half-Heusler ScPdBi | r²SCAN+rVV10 | volume: 22.3 Å³/atom
tetragonal ScTiSb (P4/nmm) | r²SCAN+rVV10 | volume: 20.8 Å³/atom
monoclinic Nb3Te4S2 (C2/m) | r²SCAN+rVV10 | volume: 24.8 Å³/atom
rhombohedral YBiO3 (R3c) | r2SCAN | volume: 15.9 Å³/atom